DFT results

[PBE] orthorhombic In4NSb3 (space group Amm2): N(E) within ~0.4 eV of EF = 0.303 states/eV per atom
[AM05] rhombohedral Pd6Te5Se (space group R32): N(E) within ~0.4 eV of EF = 0.525 states/eV per atom